Calculations on the (001) facet of low-temperature argyrodite Cu<sub>8</sub>GeS<sub>6</sub> with DFT-r2SCAN yield a specific surface energy of 0.29 J m-2.